Simulation summary

According to hybrid DFT (HSE06), Co on In's site in bixbyite In2O3 (Ia-3) (charge -1, spin 3/2, on the In site with 6 O at a mean 2.19 Å, about C2 symmetry, nucleus: In with 6 O at 2.11 to 2.25 Å, 3.83 Å from the atom with the most spin, mean of 2 alike) (remark: rough, as it's sensitive to the k-mesh; the isotropic part lacks core polarization) has an isotropic ¹¹⁵In hyperfine coupling a of 7.86 MHz and an axial ¹¹⁵In hyperfine coupling b (A∥ = a + 2b) of 0.50 MHz.